Computed values

Formula & Symmetry & System & Functional & Remark & Result \\
\hline
short-circuited W(110)/Pca2_1-ZrO$_{2}$(001)/W(110) heterostructure & - & 8 cation planes thick, bcc W strained to fit the film, abrupt single-domain model, polarization counted from cubic fluorite, with 1/2 N added for each outermost cation at its top interface, polarized toward the top interface & RPBE on r²SCAN+rVV10 geometries & the same calculation in HSE06 missed its lab check & electron barrier (interface that the polarization points away from) 1.34 eV; electron barrier (interface that the polarization points toward) 1.29 eV; hole barrier (interface that the polarization points away from) 2.62 eV; hole barrier (interface that the polarization points toward) 2.68 eV \\
CH$_{3}$C(CH)CH$_{3}$–H bond-breaking step CH$_{3}$C(CH$_{2}$)CH$_{3}$* → CH$_{3}$C(CH)CH$_{3}$* + H* on Al-terminated D023-ZrAl$_{3}$(110) & - & - & harmonic transition-state theory on r²SCAN+rVV10//rev-vdW-DF2 & the same calculation in rev-vdW-DF2 missed its lab check on barriers & log10 of the forward rate constant in s⁻¹ (200 °C) -0.3; log10 of the forward rate constant in s⁻¹ (300 °C) 2.0; log10 of the forward rate constant in s⁻¹ (400 °C) 3.7; log10 of the backward rate constant in s⁻¹ (300 °C, per site at unit coverages) -0.3; log10 of the reaction probability per collision from the gas (300 °C) -8.1 \\
non-polar orthorhombic (Pbcn) Hf0.75Zr0.25O2 with Sc on 6.25% of the cation sites and compensating vacancies on 1.56% of the O sites & - & stress-free, one quasi-random Hf23Zr7Sc2O63 cell & r²SCAN+rVV10 & - & effective coordination number of O 2.9; mean bond length of O 2.082 Å \\
α-cristobalite SiO2(101) with 4.9 single silanols per nm² & - & band of the Si-O stretch of OH bonded to Si (mixed with the motion of the slab's own bonds; bend of OH bonded to Si; the higher in wavenumber of 2 such; 4 modes per cell) at the reacting site after the step Zn-O-H* + HfCl4 → Zn-O-HfCl3* + HCl (earlier: ZnMe2 binds at O-H and loses Me as CH4, then H2O replaces the grafted group's Me with OH, releasing CH4), 1.6 nm² cell & r²SCAN+rVV10 & not checked against measurements; the product may have lower forms & infrared intensity (per cell, field normal to the surface) 140 km/mol \\
baddeleyite (ZrO$_{2}$) & - & Ge$_\text{Zr}$-Si$_\text{Zr}$ associate, charge +1, C1 symmetry, local vibrational mode: the 3rd highest of 3 & HSE06 at r²SCAN's lattice & its lab check passed, but had no case like this; may lie within the host's longitudinal optical band & harmonic wavenumber 842 cm-1 \\
amorphous SiBCN with 8% H (modelled as Si28B24N54C8H10) & - & reaction B-C + CH3OH → B-OCH3 + H-C of one molecule with one B-C bond, mean over 3 typical bonds & PBE0-D3(BJ) on r²SCAN+rVV10 geometries & barely checked against measurements; the glass is a bond-switching model; this glass's gap and easiest reactions may be those of defects; probably about 0.2 eV too low, to judge by coupled cluster on molecules; many such bonds gave no path; at some sites it includes the molecule's move from another atom, where it may react more easily & activation barrier (from the molecule's lowest state beside the bond) 2.61 eV \\
Si$_{4}$O$_{5}$N$_{2}$ layer on Si(001) & - & Si dangling bond (backed by three Si, a model of the Pb1 centre) with Al in place of the Si near the interface, 1.1 Å from interface 2 on the Si side & r²SCAN & one site in one model; one charge is only metastable; the same calculation in HSE06 missed its lab check & transition level above valence band of Si (+1/0) -0.30 eV \\
NO over chlorinated rutile TiO$_{2}$(110) bearing Cl at 2.6 nm⁻² in terminal and 2.6 nm⁻² in bridging sites & - & molecular adsorption, coverage 0.87 nm⁻² & r²SCAN+rVV10 & - & deformation energy of the surface 0.06 eV; deformation energy of the adsorbate 0.00 eV; interaction energy of the deformed adsorbate and surface -0.62 eV; nonlocal dispersion term of the adsorption energy -0.19 eV; zero-point energy change on adsorption 0.05 eV; highest harmonic wavenumber of the adsorbate 1933 cm-1 \\
wurtzite GaN with Be on 4.17% of the cation sites and Hf on 4.17% of the cation sites & - & stress-free, one quasi-random Ga44Be2Hf2N48 cell & r²SCAN+rVV10 & - & density 6.299 g/cm³; effective polar phonon frequency (perpendicular to c) 553 cm-1; effective polar phonon frequency (along c) 527 cm-1 \\
Al3 In1 P4 & P$\bar{4}$3m, No. 215 & Cd$_\text{Al}$ defect, ordered alloy, chemical potentials referenced to the elemental phases & r²SCAN with HSE06 band edges & not checked against measurements & formation energy with Fermi level in mid gap 1.54 eV; most stable charge with Fermi level in mid gap -1 e \\
tetragonal SrTiO$_{3}$ & - & Pd$_\text{Ti}$ defect, q = -2, S = 1, ~C$_{i}$ & DD-PBE0 on HSE06 geometries & some of the distortion may be the host's own & net spin on all the O atoms 0.50 electrons; net spin on all the Pd atoms 1.34 electrons; net spin on all the Sr atoms -0.01 electrons; net spin on all the Ti atoms 0.17 electrons \\
zircon (ZrSiO$_{4}$) & - & Rh$_\text{Zr}$ defect & r²SCAN & the spin is unsure & local moment on the Rh atom (charge +2, in its PAW sphere) 1.19 μB; local moment on the Rh atom (charge +1, in its PAW sphere) 1.12 μB; local moment on the Rh atom (charge 0, in its PAW sphere) 0.66 μB; local moment on the Rh atom (charge -4, in its PAW sphere) 1.02 μB \\
h-BN & - & C$_\text{B}$-Mg$_\text{B}$ associate, at the measured lattice, charge +1, spin 1/2, about C1 symmetry, nucleus: C with 3 N at 1.31 to 1.40 Å, part of the defect, 4.02 Å from the atom with the most spin & r²SCAN on HSE06 geometries & - & net spin on the atom (in its Voronoi cell) -0.001 electrons \\
clean (110) surface of GaSb & - & neutral Al atom on Ga's site, 1.58 nm² slab cell & r²SCAN+rVV10 & - & Bader charge of the Al atom (in the top atomic layer) 1.63 e; Bader charge of the Al atom (in the second atomic layer) 1.78 e; Bader charge of the Al atom (in the third atomic layer) 1.82 e; Bader charge of the Al atom (in the fourth atomic layer) 1.83 e; Bader charge of the Al atom (in the sixth atomic layer) 1.83 e \\
clean Ta(110) & - & surface Ta atom (bonded to H and 10 Ta, and to N of the adsorbate; level with the adsorbate-free surface's top heavy atom) beside the adsorbed product of the step NH3 → NH2* + H* (NH3 dissociates at a bond to H), areal coverage of 0.81 per square nanometer & RPBE ΔSCF on r²SCAN+rVV10 geometries & the product may have lower forms & core-level Ta 4f7/2 binding energy (from the Fermi level, calibrated to one measured line) 22.12 eV; core-level Ta 4f7/2 binding-energy shift (relative to the substrate's own line) 0.55 eV \\
amorphous indium gallium zinc oxide with an atomic ratio of In:Ga:Zn = 2:3:1 & - & Zn atom (bonded to 4 O; 2.00 Å from the defect) at an O vacancy (charge +2; the missing O was bonded to 2 In and 2 Zn; nearest metals In at 1.8 Å, Zn at 2.0 Å, Zn at 2.3 Å, In at 3.0 Å and Ga at 3.3 Å) & r²SCAN & not checked against measurements; a learned potential made the glass; without the cell's charged background, about 0.2 eV higher per unit of positive charge; with the core hole its sign may differ & initial-state Zn 1s binding-energy shift (relative to its element's mean in the defect-free film) 0.21 eV; initial-state Zn 1s binding-energy shift (relative to the same atom without the defect) -0.05 eV \\